First-principles data

Within r2SCAN, a neutral C monovacancy in HfTaC$_{2}$ (R$\bar{3}$m) (28-atom cell) is found to have a mean outward shift of the defect site's first shell of neighbours of 0.084 Å and a largest shift of a host atom of 0.104 Å.
Within r2SCAN, a substitutional Mn impurity at the Mg site in rocksalt magnesium selenide (Fm$\bar{3}$m) (1 in 27) is found to have a substitution energy of 1.1 eV.
Within r2SCAN, a substitutional As impurity at the Co site in Heusler MnCo$_{2}$Sn (1 in 16) is found to have a lattice constant a of 6.037 Å, a mean distance from the doped site to its 8 nearest neighbours of 2.755 Å and a change in volume per atom of 4.430 %.
IrCoGe$_{2}$ (P4/mmm) was studied in r2SCAN, where its net moment equals 0.2 μB/atom.
A (110)-oriented film of Bi$_{3}$SbS$_{6}$ (about 8 Å thick (on the ordered crystal's own axes)) was studied in PBEsol, where its lattice constant a equals 6.892 Å, its lattice constant b equals 8.703 Å, its mean distance to the nearest neighbour equals 2.580 Å and its height between the outermost atoms equals 6.706 Å.
A neutral Mo monovacancy in NbMo$_{2}$Pt (P4$_{2}$/mmc) (32-atom cell, from the pure elements) was studied in r2SCAN, where its defect formation energy equals 2.3 eV.
Within PBE0, a neutral Na monovacancy (next to 2 Cl and 4 H) in Na$_{5}$HCl$_{4}$ (I4/mmm) (30-atom cell) (remark: doubtful) is found to have a calculated widest gap near the Fermi level of 3.485 eV.
VFe$_{4}$AlSi$_{2}$ (R$\bar{3}$m) was studied in r2SCAN (remark: doubtful), where its mean electron mass equals 2.18 m_e.
A neutral Pt monovacancy (next to 8 Cu, 1 Ge and 3 Pt) in Pt$_{4}$Cu$_{5}$Ge (P$\bar{1}$) (30-atom cell, from the pure elements) was studied in PBEsol, where its defect formation energy equals 1.7 eV.
Pt2SeS (P4/mmm) was studied in GFN1-xTB (tight binding), where its density of states within about 0.4 eV of the Fermi level equals 0.641 states/eV per atom and its energy of mixing from PtS and PtSe in the Fm-3m structure equals 8.909 meV/atom.
LuLi5 (C2/m) was studied in PBEsol, where its volume equals 21 Å³/atom.
Ge substituting for Ga (next to 3 As and 1 P) in Ga2AlPAs2 (C2) (1 in 12) was studied in LDA (remark: doubtful: it includes the strain energy of another functional's geometry), where its substitution energy equals 1.4 eV.